| formula | space group | system | functional | work function [eV] |
|---|---|---|---|---|
| trigonal LaAl2Ge2 | P-3m1 | (0001) surface plane, Al termination above Ge | r2SCAN | 4.26 |
| YbMo6S8 | R-3 | (11-20) surface, ending in half a plane of S over half a plane of S and Mo | r2SCAN | 5.25 |
| cubic Zr2C | - | (111) surface plane, half a layer of C termination above 4 Zr | r2SCAN | 4.53 |
| trigonal CoPdSb2 | P-3m1 | (10-11) surface plane, Sb termination above Pd | r2SCAN | 4.61 |
| orthorhombic BaNi2Al5 | Immm | (011) surface plane, Ba termination above Al | r2SCAN | 1.89 |
| Ti3InN | Cmmm | (010) surface, ending in 2 Ti over Ti | r2SCAN | 3.95 |
| EuGe2-type CaSi2 | P-3m1 | (0001) surface, ending in half a plane of Ca over Si | r2SCAN | 2.54 |
| tetragonal Sr4Sn3O10 | I4/mmm | (102) surface plane, SnO2 termination above SrO, SrO, SnO2 and SrO | r2SCAN | 4.42 |
| trigonal Ba7Al13 | P-3m1 | (10-11) surface plane, Al termination above Ba | r2SCAN | 1.90 |
| fluorite-type PtAl2 | - | (110) surface plane, PtAl2 termination above PtAl2 | r2SCAN | 4.58 |
| orthorhombic Zn2SiO5 | Imm2 | (110) surface plane, half a layer of O termination above ZnO | r2SCAN | 7.05 |
| Sc4SbS3 | P63/mmc | (10-11) surface, ending in Sb (out of ScSb) over Sc, Sc, S, ScS, Sb (out of ScSb), S, Sc (out of ScSb) and Sc | r2SCAN | 3.65 |
| HfZr3Ru4 | R-3m | (10-11) surface, ending in Zr over Ru, Zr, Ru and Hf | r2SCAN | 3.25 |
| tetragonal Ca5Ag3 | I4/mcm | (001) surface plane, Ag termination above 2 Ca | r2SCAN | 3.27 |
| Hf2Al3 | Fdd2 | (111) surface, ending in Al over Al and Hf | r2SCAN | 4.41 |
| tetragonal Ba2MnZn2As2O2 | I4/mmm | (103) surface plane, half a layer of MnO termination above Ba | r2SCAN | 2.00 |